| compound | symmetry | theory | elastic Debye temperature [K] |
|---|---|---|---|
| TaAl2Cu | P4/mmm | PBEsol | 448.9 |
| GeNaP | R3m, No. 160 | PBEsol | 344.6 |